{"compound": "AlGaIn2N4", "space_group": "No. 82", "system": "neutral In vacancy defect (site 1 of 2), 32-atom cell, μi = μi(pure element)", "method": "DFT-PBE", "remark": "doubtful: it includes the strain energy of another functional's geometry", "defect formation energy [eV]": 5.07}
{"compound": "α-CsCl", "space_group": "Pm-3m", "system": "(110) surface, 17.2 Å film", "method": "DFT-PBE", "surface energy [J/m2]": 0.18}
{"compound": "SSeSn2Te2", "space_group": "No. 8", "method": "DFT (r2SCAN)", "remark": "doubtful: it includes the strain energy of another functional's geometry", "energy of mixing from Sn2S3Se and Sn2Te3Se in the Cm structure [meV/atom]": 38.53}
{"compound": "C3Ge2Si4Sn", "space_group": "No. 119", "method": "DFT-PBEsol", "density of states within about 0.2 eV of the Fermi level [states/eV per atom]": 0.144}